[GGA-PBEsol] Sc3AlN4 [Cmmm, No. 65], +1% strain applied along the [001] axis (remark: without LO-TO splitting): highest optical phonon frequency at Γ = 688 cm⁻¹
[SevenNet-0 (machine-learned potential)] Ni3Ag3Sn2 [Pmm2, No. 25] (remark: without LO-TO splitting): highest optical phonon frequency at Γ = 215 cm⁻¹